Calculated properties

- Al1 Cu1 Ni1 Ti1 in #216, (110) face, 4.2 Å thin film: LDA density of states within about 0.2 eV of the Fermi energy 0.813 states/eV per atom
- Ba2 Rh1 in #136, (100) face, 10.7 Å thin film: r²SCAN density of states within about 0.2 eV of the Fermi energy 0.905 states/eV per atom
- Sb1 Sc2 Se1 in #62, (001) face, 20.2 Å thin film: LDA density of states within about 0.2 eV of the Fermi energy 0.749 states/eV per atom
- Ge2 Ni1 Pd2 Ru1 in #137, (100) face, 5.5 Å thin film: r²SCAN density of states within about 0.2 eV of the Fermi energy 0.625 states/eV per atom
- Mn3 P1 in #63, (001) face, 5.2 Å thin film: r²SCAN (remark: not the ground state) density of states within about 0.2 eV of the Fermi energy 0.566 states/eV per atom, near-E_F spin polarization -20.98 %, highest spin magnetic moment among all atomic sites 3.994 μ_B
- Cr3N2 in R-3c, (0001) surface, 9.4 Å film: OFR2 density of states within about 0.2 eV of the Fermi energy 0.876 states/eV per atom
- Ag1 Cu1 Ge2 La1 in #119: vdW-DF3-opt2 density of states within about 0.2 eV of the Fermi energy 0.273 states/eV per atom
- Cu3 Pt2 in #84, (110) face, 8.2 Å thin film: WC density of states within about 0.2 eV of the Fermi energy 0.641 states/eV per atom